Simulation summary

Q: What does LAK ΔSCF on r²SCAN geometries give for a Zn atom (with a share of the trapped electrons; neighbours O at 1.98, 1.99 and 2.02 Å; nearest metal In at 2.66 Å; 4.3 Å from the defect) at interstitial H (charge -1; as a hydroxyl; nearest metals Ga at 2.5 Å, In at 2.6 Å, In at 2.9 Å, Ga at 2.9 Å and In at 3.0 Å) in a-InGaZnO₄ at a low density of 5.24 g/cm³ (remark: not checked against measurements; a learned potential made the glass; metals trap two of the electrons, and in HSE06 such forms are almost never as stable as charge +1; includes a lasting rearrangement of the glass; without the cell's charged background, about 0.2 eV higher per unit of positive charge)?
A: The Zn 2p core-level shift (CLS) from the mean Zn binding energy in the pristine film is 0.01 eV.